Relaxed structures from a DFT study of interstitial N near the interface of SiO2 on Si3N4

They can include metastable forms and reference structures, such as a clean host or a free molecule. Learned potentials proposed many of the starting structures, and made any amorphous part.

A periodic cell (H11N82O75Si97, charge +1), relaxed in r2SCAN:
265
Lattice="11.3 0 0 0 11.3 0 0.0291 0.0511 25.4063" pbc="T T T"
O 6.299 10.141 0.137
Si 6.871 8.624 0.246
N 1.796 6.458 0.331
Si 3.216 9.731 0.317
O 10.51 10.584 0.316
O 9.014 5.878 0.389
N 10.719 7.858 0.425
Si 9.634 2.248 0.679
O 4.99 5.92 0.785
N 4.187 8.361 0.809
O 11.086 2.945 0.929
N 1.674 9.262 0.87
Si 1.155 2.012 1.061
Si 6.125 4.801 1.08
N 3.776 11.147 1.092
N 8.303 3.094 1.277
Si 3.483 3.821 1.325
Si 5.51 10.912 1.284
Si 10.019 6.612 1.419
N 6.266 1.039 1.615
O 2.559 2.532 1.675
N 5.093 3.511 1.723
N 9.264 0.864 1.819
N 6.631 7.963 1.831
Si 10.622 11.122 1.881
N 11.215 5.505 2.002
Si 1.536 6.127 1.959
Si 7.776 1.592 2.067
N 0.676 0.879 2.219
N 2.725 4.959 2.334
N 7.111 5.282 2.43
Si 5.031 8.411 2.374
Si 1.305 9.188 2.573
Si 5.522 2.156 2.727
Si 8.04 3.89 2.786
N 5.206 10.05 2.801
N 9.155 7.103 2.91
H 10.268 9.05 2.95
N 10.982 9.765 2.851
Si 3.758 11.018 2.89
Si 7.4 6.923 2.951
N 1.484 7.539 3.068
N 7.083 2.546 3.407
Si 10.985 4.616 3.454
H 3.634 6.871 3.467
N 2.384 10.179 3.51
N 4.31 1.264 3.637
N 0.88 3.425 3.742
N 9.489 3.854 3.727
N 4.41 7.477 3.688
Si 0.706 1.694 3.831
Si 2.388 4.239 3.849
H 9.71 1.832 4.062
N 10.46 1.281 4.445
Si 9.667 6.722 4.55
N 11.168 5.995 4.645
N 6.833 7.355 4.59
N 2.423 5.667 4.731
Si 1.349 6.919 4.719
N 1.956 1.139 4.905
N 3.437 3.521 4.995
Si 3.524 1.857 5.109
Si 1.89 10.712 5.095
H 7.403 2.446 5.203
N 8.459 5.548 5.154
Si 5.243 7.194 5.16
Si 9.031 3.992 5.443
N 0.323 10.403 5.668
Si 10.276 0.304 5.775
Si 7.793 6.843 5.944
N 9.268 7.781 5.859
N 8.056 2.694 5.957
Si 3.308 4.982 5.963
N 4.867 5.661 6.031
N 1.852 7.702 6.207
N 3.074 10.143 6.236
H 10.893 4.938 6.333
N 8.913 10.681 6.276
H 5.553 10.664 6.423
N 10.202 4.254 6.625
N 5.064 8.265 6.557
N 4.176 1.53 6.688
Si 3.35 8.524 6.792
Si 9.294 9.087 6.904
Si 4.282 11.128 6.972
N 10.738 0.856 7.302
N 2.274 5.17 7.372
Si 5.791 5.268 7.447
N 7.004 6.552 7.416
Si 0.36 10.641 7.373
Si 7.462 2.484 7.55
N 6.06 3.542 7.654
Si 1.82 6.796 7.737
N 7.695 9.161 7.757
Si 7.978 10.899 7.754
N 6.793 0.868 7.923
Si 6.33 8.136 7.869
N 10.76 9.294 7.955
Si 4.67 2.548 8.091
N 1.631 0.208 8.151
Si 10.246 3.794 8.237
N 0.58 3.161 8.274
N 3.163 7.692 8.323
Si 0.527 1.493 8.406
N 8.921 2.719 8.503
Si 1.955 4.067 8.634
N 4.215 10.842 8.702
N 3.26 3.088 8.884
N 4.896 5.543 8.861
N 0.58 6.958 8.941
Si 5.66 0.373 9.245
N 8.878 11.175 9.194
Si 0.237 8.613 9.305
Si 4.29 7.019 9.449
Si 2.596 10.97 9.442
N 5.61 8.15 9.475
Si 9.396 1.477 9.597
N 10.206 4.87 9.569
H 5.265 4.984 9.624
N 5.095 1.863 9.716
N 1.695 9.549 9.879
N 11.083 1.283 9.969
H 9.347 4.859 10.101
N 1.693 4.83 10.167
Si 0.232 5.745 10.196
N 6.466 10.651 10.306
Si 3.566 2.303 10.424
N 2.41 1 10.678
Si 8.05 11.185 10.683
N 10.892 8.698 10.893
Si 5.856 9.146 10.853
N 8.426 1.59 10.989
N 3.843 6.507 11.041
H 8.775 7.068 11.033
Si 0.643 0.878 11.374
Si 2.912 5.03 11.353
Si 1.161 9.226 11.475
N 3.672 3.493 11.712
N 11.143 6.259 11.828
Si 9.953 7.555 11.762
O 7.027 8.75 11.945
N 4.451 9.191 11.92
N 8.697 10.767 12.242
Si 3.75 7.652 12.325
N 0.928 10.694 12.282
N 2.018 8.025 12.419
Si 9.069 1.184 12.501
N 10.772 1.617 12.595
O 2.209 5.421 12.78
O 5.629 4.76 12.934
Si 1.125 6.616 12.923
Si 7.422 9.957 13.008
N 6.072 11.084 13.044
Si 4.538 3.567 13.248
N 9.611 8.178 13.322
Si 4.595 10.263 13.323
H 10.164 9.012 13.497
O 3.244 11.141 13.542
O 5.397 2.265 13.617
O 8.034 1.648 13.692
N 4.649 7.066 13.762
Si 1.677 10.777 13.804
Si 6.008 5.98 13.928
O 7.458 6.767 13.925
Si 6.497 1.163 13.973
Si 0.11 1.931 14.123
O 1.195 3.122 14.154
O 0.794 6.876 14.506
Si 8.415 7.968 14.527
O 0.908 0.609 14.634
O 3.603 3.814 14.6
O 1.462 9.452 14.684
N 7.563 9.462 14.656
N 4.834 9.564 14.912
O 10.261 2.252 15.194
O 6.173 5.183 15.348
Si 4.501 7.935 15.25
Si 2.244 3.361 15.379
Si 1.503 8.024 15.412
O 6.377 0.546 15.488
Si 6.281 10.204 15.638
O 3.014 7.636 15.809
O 9.128 7.809 15.972
O 2.441 1.949 16.209
O 1.504 4.404 16.435
O 5.592 7.416 16.36
Si 6.314 5.996 16.735
Si 10.226 2.039 16.786
O 10.504 5.83 16.837
O 0.791 8.256 16.86
O 8.756 1.531 17.145
Si 9.295 6.821 17.234
O 6.186 9.955 17.248
O 0.089 1.028 17.256
Si 1.696 0.992 17.317
O 7.816 6.143 17.341
Si 0.199 4.69 17.398
O 1.95 10.653 17.37
O 10.546 3.406 17.556
O 5.484 5.158 17.804
Si 1.15 9.384 17.954
O 4.709 2.787 18.364
Si 7.981 1.776 18.533
O 7.308 3.251 18.551
O 3.535 8.567 18.556
Si 5.839 10.762 18.614
O 4.372 0.145 18.732
O 6.825 0.709 18.717
O 2.279 1.596 18.702
Si 5.833 3.896 18.737
O 9.693 7.535 18.656
O 11.117 9.732 18.764
O 0.619 5.107 18.896
N 2.409 8.429 19.049
Si 3.847 1.636 19.109
Si 9.98 8.854 19.56
O 9.056 1.478 19.696
O 8.569 9.588 19.785
O 6.033 9.838 19.939
O 5.791 4.533 20.218
O 3.869 6.437 20.334
Si 0.743 4.929 20.496
Si 2.576 7.339 20.628
O 3.937 2.066 20.662
O 1.9 3.827 20.726
O 1.288 6.428 20.946
Si 7.366 9.839 20.866
O 10.642 8.746 21.047
Si 8.963 0.984 21.235
Si 4.92 5.491 21.172
O 10.664 4.507 21.276
Si 3.157 3.183 21.526
O 7.662 11.32 21.503
O 10.24 0.059 21.6
O 2.885 8.469 21.728
O 8.947 2.402 22.022
O 4.064 4.429 22.047
O 5.862 6.453 22.027
O 7.271 8.689 22.004
Si 10.843 9.964 22.142
O 1.126 10.274 22.361
Si 10.036 3.529 22.461
O 2.628 2.381 22.794
Si 6.846 7.389 22.9
O 11.273 2.652 22.994
Si 2.183 9.228 22.988
O 8.147 6.511 23.313
O 10.133 9.453 23.492
Si 1.398 2.9 23.676
O 9.334 4.318 23.691
O 1.465 4.587 23.72
O 1.276 8.146 23.784
O 3.673 6.533 23.987
O 3.228 9.838 24.065
N 6.113 7.782 24.394
Si 8.348 5.357 24.451
Si 2.54 5.482 24.57
H 9.54 1.808 24.716
O 1.5 1.854 24.908
O 6.922 4.775 25.013
Si 4.699 7.161 25.126
Si 9.961 9.264 25.087
O 3.356 4.22 25.179
O 8.442 8.882 25.35
Si 1.075 7.981 25.381

A periodic cell (H11N82O75Si97, charge +1), relaxed in r2SCAN:
265
Lattice="11.3 0 0 0 11.3 0 0.0291 0.0511 25.4063" pbc="T T T"
O 6.311 10.118 0.132
Si 6.889 8.603 0.235
N 1.804 6.422 0.318
Si 3.23 9.707 0.309
O 10.522 10.554 0.286
O 9.02 5.853 0.42
N 10.729 7.833 0.409
Si 9.652 2.227 0.669
O 4.998 5.899 0.795
N 4.199 8.335 0.803
O 11.109 2.918 0.914
N 1.689 9.236 0.863
Si 1.174 1.983 1.07
Si 6.135 4.783 1.087
N 3.788 11.123 1.089
N 8.324 3.074 1.274
Si 3.499 3.794 1.337
Si 5.522 10.89 1.278
Si 10.036 6.602 1.425
N 6.281 1.017 1.611
O 2.571 2.511 1.698
N 5.11 3.49 1.735
N 9.277 0.837 1.8
N 6.652 7.947 1.824
Si 10.633 11.093 1.855
N 11.23 5.492 2.005
Si 1.552 6.106 1.952
Si 7.794 1.569 2.057
N 0.681 0.853 2.22
N 2.739 4.941 2.334
N 7.122 5.263 2.437
Si 5.046 8.39 2.363
Si 1.318 9.171 2.563
Si 5.541 2.131 2.729
Si 8.054 3.87 2.78
N 10.991 9.742 2.833
N 5.22 10.028 2.796
Si 7.415 6.908 2.949
N 9.17 7.095 2.914
H 10.28 9.024 2.928
Si 3.772 10.997 2.888
N 1.498 7.522 3.057
N 7.105 2.521 3.401
Si 10.994 4.612 3.458
H 3.654 6.844 3.456
N 2.393 10.163 3.506
N 4.326 1.243 3.64
N 0.885 3.415 3.743
N 9.496 3.853 3.728
N 4.424 7.458 3.678
Si 0.709 1.683 3.826
Si 2.394 4.227 3.848
H 9.713 1.837 4.052
N 10.459 1.28 4.435
N 11.178 5.994 4.648
Si 9.679 6.724 4.555
N 6.843 7.346 4.588
N 2.43 5.658 4.725
Si 1.362 6.913 4.71
N 1.964 1.132 4.895
N 3.445 3.514 4.994
Si 3.532 1.849 5.103
Si 1.895 10.706 5.086
H 7.41 2.441 5.193
N 8.474 5.551 5.164
Si 5.251 7.187 5.156
Si 9.034 3.989 5.438
N 0.325 10.407 5.658
Si 10.275 0.307 5.765
Si 7.801 6.847 5.948
N 9.275 7.786 5.86
N 8.055 2.697 5.951
Si 3.314 4.979 5.96
N 4.872 5.661 6.03
N 1.862 7.704 6.194
N 3.077 10.146 6.233
H 10.906 4.931 6.317
N 8.912 10.687 6.27
H 5.555 10.663 6.431
N 5.071 8.266 6.548
N 10.212 4.251 6.614
N 4.18 1.532 6.686
Si 3.358 8.527 6.783
Si 9.298 9.096 6.901
Si 4.284 11.132 6.974
N 10.739 0.867 7.288
N 2.276 5.18 7.365
Si 5.794 5.276 7.45
N 7.008 6.559 7.417
Si 0.365 10.654 7.362
Si 7.46 2.493 7.544
N 6.061 3.551 7.65
Si 1.824 6.807 7.729
Si 7.978 10.907 7.749
N 7.699 9.169 7.755
N 6.793 0.878 7.919
Si 6.335 8.143 7.867
N 10.764 9.309 7.948
N 1.633 0.226 8.139
Si 4.671 2.557 8.084
Si 10.246 3.806 8.23
N 0.581 3.175 8.267
N 3.166 7.702 8.317
Si 0.526 1.507 8.391
N 8.92 2.733 8.492
Si 1.956 4.081 8.627
N 4.215 10.855 8.703
N 3.263 3.104 8.874
N 4.899 5.556 8.864
N 0.582 6.976 8.932
Si 5.659 0.387 9.242
N 8.879 11.188 9.187
Si 0.242 8.632 9.297
Si 4.292 7.034 9.448
Si 2.594 10.991 9.435
N 5.611 8.165 9.472
Si 9.393 1.492 9.584
N 10.205 4.887 9.556
H 5.266 4.998 9.627
N 5.095 1.878 9.712
N 1.696 9.571 9.871
N 11.078 1.302 9.953
H 9.342 4.888 10.081
N 1.691 4.847 10.157
Si 0.23 5.763 10.184
N 6.466 10.666 10.302
Si 3.567 2.325 10.417
N 2.405 1.028 10.666
Si 8.05 11.204 10.676
N 10.889 8.726 10.881
Si 5.854 9.163 10.851
N 8.419 1.612 10.972
N 3.844 6.528 11.042
H 8.772 7.094 11
Si 2.907 5.054 11.345
Si 0.637 0.912 11.359
Si 1.154 9.257 11.467
N 3.672 3.519 11.703
Si 9.945 7.578 11.74
N 11.134 6.282 11.812
O 7.028 8.777 11.942
N 4.453 9.209 11.922
N 8.695 10.798 12.239
Si 3.74 7.675 12.326
N 0.923 10.733 12.265
N 2.01 8.049 12.397
Si 9.058 1.22 12.489
N 10.765 1.658 12.576
O 2.194 5.449 12.764
O 5.628 4.791 12.937
Si 1.115 6.647 12.907
Si 7.417 9.99 13
N 6.065 11.114 13.038
Si 4.53 3.604 13.242
N 9.593 8.196 13.297
Si 4.594 10.286 13.323
H 10.148 9.028 13.477
O 3.254 11.185 13.522
O 5.371 2.298 13.641
O 8.012 1.688 13.67
N 4.615 7.087 13.782
Si 1.684 10.838 13.78
Si 5.983 6.007 13.946
O 7.432 6.791 13.932
Si 6.481 1.194 13.971
Si 0.093 1.989 14.105
O 1.144 3.21 14.162
O 0.793 6.918 14.49
Si 8.402 7.992 14.507
O 0.926 0.682 14.608
O 3.578 3.905 14.568
O 1.473 9.497 14.622
N 7.559 9.489 14.642
N 4.832 9.587 14.915
O 10.211 2.269 15.153
Si 4.471 7.963 15.27
Si 2.224 3.46 15.358
O 6.143 5.209 15.367
Si 1.476 8.089 15.39
O 6.379 0.568 15.485
Si 6.286 10.224 15.631
O 2.977 7.715 15.843
O 9.13 7.845 15.939
O 2.49 2.05 16.154
O 5.55 7.427 16.389
O 1.483 4.449 16.461
Si 10.185 2.135 16.753
Si 6.311 6.02 16.754
O 0.683 8.408 16.771
O 10.576 5.96 16.886
O 8.78 1.499 17.164
Si 9.302 6.886 17.219
O 6.221 9.955 17.242
O 1.871 10.794 17.2
Si 1.716 1.133 17.254
O 0.12 1.242 17.253
O 7.833 6.181 17.309
Si 0.182 4.747 17.432
O 10.404 3.547 17.466
Si 0.951 9.62 17.78
O 5.537 5.176 17.864
O 4.754 2.783 18.375
Si 8.001 1.756 18.548
O 7.355 3.24 18.518
O 4.375 0.126 18.648
O 9.66 7.626 18.627
O 10.888 9.95 18.56
Si 5.85 10.756 18.605
O 6.828 0.706 18.738
O 2.324 1.641 18.659
Si 5.887 3.879 18.75
O 0.599 5.017 18.967
Si 3.885 1.615 19.08
N 2.125 7.746 19.143
O 1.927 9.014 19.106
Si 9.935 8.97 19.481
O 9.043 1.465 19.742
O 8.511 9.622 19.801
O 5.993 9.844 19.949
O 5.88 4.426 20.265
O 3.956 6.289 20.438
Si 0.77 4.8 20.558
O 3.974 1.955 20.655
O 1.93 3.689 20.737
Si 2.642 7.145 20.762
O 10.704 8.83 20.91
Si 7.319 9.826 20.892
O 1.368 6.223 21.144
Si 8.944 0.954 21.276
O 10.677 4.395 21.314
Si 5.005 5.34 21.253
Si 3.19 3.053 21.539
O 10.245 0.059 21.624
O 7.643 11.29 21.557
O 2.933 8.365 21.77
O 7.231 8.634 21.988
O 8.925 2.355 22.09
O 4.128 4.265 22.09
O 5.939 6.304 22.109
Si 10.884 9.958 22.101
O 1.17 10.237 22.334
Si 10.04 3.459 22.516
O 2.63 2.26 22.798
Si 6.875 7.336 22.92
Si 2.215 9.183 22.976
O 11.274 2.575 23.051
O 8.205 6.51 23.352
O 10.173 9.399 23.441
Si 1.421 2.82 23.686
O 9.355 4.285 23.732
O 1.5 4.506 23.721
O 1.29 8.123 23.782
O 3.691 6.481 23.985
O 3.248 9.81 24.06
N 6.124 7.749 24.398
Si 8.372 5.336 24.475
Si 2.555 5.43 24.569
H 9.544 1.781 24.711
O 1.541 1.791 24.931
O 6.935 4.761 25.022
Si 9.981 9.233 25.044
Si 4.709 7.13 25.124
O 3.382 4.182 25.19
O 8.454 8.868 25.302
Si 1.089 7.952 25.373

A periodic cell (H11N82O75Si97, charge +2, net moment 1 μB), relaxed in r2SCAN:
265
Lattice="11.3 0 0 0 11.3 0 0.0291 0.0511 25.4063" pbc="T T T"
Si 1.044 7.928 -0.001
O 6.306 10.128 0.145
Si 6.881 8.613 0.236
N 1.802 6.46 0.343
Si 3.217 9.722 0.336
O 10.513 10.568 0.291
O 9.002 5.879 0.387
N 10.713 7.856 0.434
Si 9.65 2.233 0.657
O 4.992 5.921 0.807
N 4.192 8.353 0.828
O 11.091 2.942 0.929
N 1.675 9.26 0.891
Si 1.161 2.007 1.051
Si 6.117 4.791 1.075
N 3.778 11.137 1.11
N 8.308 3.07 1.243
Si 3.483 3.812 1.328
Si 5.51 10.896 1.286
Si 10.023 6.6 1.41
N 6.261 1.028 1.603
O 2.558 2.527 1.686
N 5.094 3.502 1.728
N 9.275 0.851 1.819
N 6.654 7.96 1.838
Si 10.634 11.102 1.851
Si 7.776 1.571 2.034
N 11.224 5.506 2.002
Si 1.55 6.126 1.965
N 0.67 0.876 2.214
N 2.734 4.954 2.34
N 7.12 5.26 2.424
Si 5.047 8.403 2.378
Si 1.311 9.186 2.586
Si 5.527 2.144 2.722
Si 8.046 3.863 2.743
N 5.219 10.04 2.813
Si 7.413 6.897 2.934
N 9.163 7.066 2.933
H 10.27 9.045 2.935
N 10.982 9.763 2.852
Si 3.769 11.007 2.901
N 1.494 7.536 3.076
N 7.101 2.527 3.386
Si 10.994 4.62 3.445
H 3.693 6.825 3.464
N 2.389 10.175 3.521
N 4.319 1.256 3.644
N 9.481 3.877 3.702
N 4.449 7.455 3.696
Si 0.707 1.696 3.824
N 0.882 3.429 3.75
H 9.689 1.534 3.851
Si 2.396 4.237 3.853
N 10.458 1.315 4.463
Si 9.703 6.738 4.565
N 6.878 7.234 4.61
N 2.445 5.667 4.734
N 11.19 5.99 4.657
Si 1.375 6.92 4.72
N 1.952 1.141 4.907
N 3.439 3.515 5.002
Si 3.526 1.852 5.11
Si 1.894 10.713 5.099
H 7.398 2.381 5.19
Si 5.263 7.15 5.173
N 8.55 5.515 5.292
Si 9.044 3.886 5.395
N 0.33 10.394 5.674
Si 10.283 0.297 5.767
N 8.041 2.648 5.948
N 9.282 7.783 5.875
Si 3.313 4.973 5.971
Si 7.825 6.838 6.004
N 4.876 5.644 6.052
N 1.864 7.708 6.203
N 3.084 10.146 6.237
H 10.921 4.893 6.267
N 8.916 10.681 6.274
H 5.558 10.652 6.441
N 5.087 8.252 6.546
N 10.209 4.238 6.592
N 4.18 1.527 6.687
Si 3.365 8.526 6.782
Si 9.309 9.099 6.92
Si 4.287 11.129 6.982
N 10.743 0.865 7.286
N 2.272 5.178 7.369
Si 0.369 10.648 7.376
Si 5.794 5.261 7.474
N 7.009 6.55 7.451
Si 7.447 2.475 7.551
N 6.058 3.538 7.656
Si 1.829 6.808 7.735
N 7.705 9.163 7.761
Si 7.979 10.905 7.757
N 6.788 0.867 7.925
Si 6.339 8.14 7.888
N 10.764 9.306 7.961
Si 4.658 2.547 8.09
N 1.632 0.226 8.151
N 0.552 3.19 8.235
Si 10.222 3.817 8.25
N 3.18 7.696 8.312
Si 0.522 1.508 8.395
N 8.912 2.733 8.491
Si 1.947 4.081 8.629
N 4.213 10.846 8.708
N 3.238 3.082 8.872
N 4.893 5.54 8.88
N 0.59 6.971 8.936
N 8.885 11.191 9.188
Si 5.655 0.379 9.252
Si 0.245 8.625 9.31
Si 2.594 10.982 9.447
N 10.186 4.913 9.549
Si 4.292 7.025 9.457
N 5.612 8.156 9.481
Si 9.394 1.494 9.597
H 5.255 4.986 9.649
N 5.084 1.871 9.712
N 1.698 9.557 9.876
N 11.087 1.321 9.959
H 9.328 4.913 10.084
N 1.676 4.827 10.162
Si 0.23 5.765 10.194
N 6.471 10.656 10.299
Si 3.557 2.312 10.425
N 2.405 1.01 10.679
Si 8.052 11.197 10.681
N 10.893 8.709 10.889
Si 5.855 9.158 10.862
N 8.423 1.606 10.982
N 3.825 6.52 11.038
H 8.773 7.085 11.028
Si 0.639 0.893 11.376
Si 2.901 5.038 11.351
Si 1.16 9.238 11.477
N 3.668 3.507 11.701
N 11.14 6.272 11.822
Si 9.95 7.57 11.762
O 7.029 8.766 11.946
N 4.447 9.204 11.917
N 8.697 10.784 12.237
Si 3.744 7.666 12.326
N 0.922 10.706 12.278
N 2.012 8.037 12.419
Si 9.065 1.202 12.499
N 10.769 1.633 12.584
O 2.197 5.429 12.772
O 5.627 4.779 12.906
Si 1.121 6.628 12.926
Si 7.42 9.977 13.007
N 6.067 11.101 13.035
Si 4.541 3.587 13.239
N 9.615 8.192 13.319
Si 4.593 10.276 13.327
H 10.174 9.021 13.501
O 3.231 11.137 13.547
O 5.395 2.283 13.608
O 8.029 1.665 13.684
N 4.646 7.077 13.752
Si 1.663 10.78 13.81
Si 6.011 5.994 13.909
O 7.456 6.788 13.91
Si 6.491 1.18 13.97
Si 0.106 1.948 14.115
O 1.2 3.13 14.133
O 0.808 6.878 14.512
Si 8.414 7.985 14.52
O 0.89 0.617 14.628
O 3.603 3.843 14.582
N 7.569 9.482 14.65
O 1.432 9.453 14.686
N 4.845 9.575 14.909
O 10.251 2.28 15.175
Si 4.512 7.946 15.243
O 6.176 5.186 15.319
Si 2.247 3.375 15.36
Si 1.51 8.028 15.423
O 6.376 0.56 15.483
Si 6.29 10.217 15.638
O 3.029 7.668 15.819
O 9.127 7.83 15.963
O 2.459 1.959 16.172
O 5.606 7.421 16.345
O 1.499 4.404 16.422
Si 6.325 5.994 16.709
Si 10.217 2.068 16.769
O 10.516 5.853 16.801
O 0.815 8.231 16.884
O 8.758 1.539 17.139
O 0.096 1.078 17.234
Si 9.299 6.826 17.211
O 6.203 9.962 17.248
Si 1.7 1.013 17.279
O 7.828 6.133 17.307
O 1.913 10.665 17.297
Si 0.191 4.706 17.378
O 10.515 3.439 17.538
O 5.495 5.158 17.776
Si 1.072 9.438 17.909
O 4.725 2.798 18.348
Si 8.002 1.787 18.537
O 7.325 3.26 18.56
O 9.684 7.535 18.637
O 10.994 9.801 18.641
Si 5.86 10.78 18.609
O 4.394 0.166 18.679
O 6.852 0.716 18.732
O 2.291 1.601 18.665
Si 5.848 3.906 18.72
O 0.6 5.123 18.879
Si 3.855 1.647 19.079
N 2.149 8.818 19.389
Si 9.949 8.876 19.509
O 9.081 1.483 19.697
O 8.534 9.571 19.785
O 2.59 9.861 19.856
O 6.013 9.859 19.945
O 5.795 4.567 20.192
O 3.874 6.5 20.23
Si 0.725 4.925 20.474
O 3.929 2.079 20.635
O 1.855 3.797 20.696
Si 2.579 7.346 20.665
O 1.301 6.412 20.933
Si 7.348 9.847 20.874
O 10.68 8.776 20.966
Si 4.901 5.535 21.108
Si 8.983 0.982 21.233
O 10.651 4.519 21.273
Si 3.139 3.198 21.486
O 7.682 11.32 21.507
O 10.268 0.062 21.597
O 2.956 8.324 21.875
O 8.957 2.396 22.029
O 4.008 4.49 21.966
O 5.818 6.488 22.002
O 7.251 8.702 22.018
Si 10.873 9.956 22.103
O 1.168 10.221 22.32
Si 10.038 3.532 22.457
O 2.649 2.417 22.786
Si 6.822 7.389 22.889
O 11.282 2.662 22.991
Si 2.204 9.193 23.016
O 8.116 6.492 23.297
O 10.159 9.43 23.454
Si 1.409 2.911 23.665
O 9.336 4.314 23.698
O 1.461 4.596 23.731
O 1.256 8.153 23.816
O 3.679 6.524 24.007
O 3.228 9.836 24.093
Si 8.338 5.351 24.442
N 6.109 7.768 24.401
Si 2.54 5.481 24.578
H 9.57 1.772 24.703
O 1.512 1.861 24.9
O 6.915 4.766 25.016
Si 9.967 9.248 25.049
Si 4.699 7.155 25.138
O 3.356 4.217 25.186
O 8.445 8.875 25.306
